DFT results

With ωB97X-D3(BJ), we obtain for gaseous BBr3⁻ (doublet, anion of: boron tribromide) a zero-point energy E_ZP of 0.133 eV.